DFT results

formula  symmetry  theory  result
Zr2Se3  P-31c, #163  r2SCAN  Drude plasma frequency 2.62 eV; v_F,rms 3.92 ×10⁵ m/s; product of electrical resistivity ρ and carrier mean free path λ 29.0 ×10⁻¹⁶ Ω m²; lowest plasma frequency ω_p 1.08 eV; maximum plasma energy ħω_p 3.12 eV; resistivity × MFP along the best axis 20.7 ×10⁻¹⁶ Ω m²
LaRh  Pnma, #62  r2SCAN  Drude plasma frequency 2.64 eV; v_F,rms 4.27 ×10⁵ m/s; product of electrical resistivity ρ and carrier mean free path λ 32.2 ×10⁻¹⁶ Ω m²; lowest plasma frequency ω_p 2.14 eV; maximum plasma energy ħω_p 3.14 eV; resistivity × MFP along the best axis 24.4 ×10⁻¹⁶ Ω m²
K4Ce3MnSe8  R-3m, #166  r2SCAN+rVV10  Drude plasma frequency 0.10 eV; v_F,rms 0.09 ×10⁵ m/s; product of electrical resistivity ρ and carrier mean free path λ 566 ×10⁻¹⁶ Ω m²; lowest plasma frequency ω_p 0.02 eV; maximum plasma energy ħω_p 0.13 eV; resistivity × MFP along the best axis 383 ×10⁻¹⁶ Ω m²
NbNi4Ru  F-43m, #216  r2SCAN  Drude plasma frequency 3.57 eV; v_F,rms 2.29 ×10⁵ m/s; product of electrical resistivity ρ and carrier mean free path λ 9.97 ×10⁻¹⁶ Ω m²; transport spin polarization 20 %
ZrNi2Ir  Pmmn, #59  r2SCAN  Drude plasma frequency 3.22 eV; v_F,rms 2.95 ×10⁵ m/s; product of electrical resistivity ρ and carrier mean free path λ 16.9 ×10⁻¹⁶ Ω m²; lowest plasma frequency ω_p 2.82 eV; maximum plasma energy ħω_p 3.67 eV; resistivity × MFP along the best axis 13.2 ×10⁻¹⁶ Ω m²
BaPt2In  R-3m, #166  r2SCAN  Drude plasma frequency 4.75 eV; v_F,rms 7.75 ×10⁵ m/s; product of electrical resistivity ρ and carrier mean free path λ 17.9 ×10⁻¹⁶ Ω m²; lowest plasma frequency ω_p 2.06 eV; maximum plasma energy ħω_p 5.63 eV; resistivity × MFP along the best axis 13.1 ×10⁻¹⁶ Ω m²
Ca2MgNi4As3  P-4m2  r2SCAN  Drude plasma frequency 3.82 eV; v_F,rms 4.07 ×10⁵ m/s; product of electrical resistivity ρ and carrier mean free path λ 14.2 ×10⁻¹⁶ Ω m²; lowest plasma frequency ω_p 3.81 eV; maximum plasma energy ħω_p 3.83 eV; resistivity × MFP along the best axis 13.4 ×10⁻¹⁶ Ω m²
Ca3Pt2Zn9  Immm  r2SCAN  Drude plasma frequency 4.53 eV; v_F,rms 5.90 ×10⁵ m/s; product of electrical resistivity ρ and carrier mean free path λ 15.3 ×10⁻¹⁶ Ω m²; lowest plasma frequency ω_p 3.87 eV; maximum plasma energy ħω_p 5.19 eV; resistivity × MFP along the best axis 12.0 ×10⁻¹⁶ Ω m²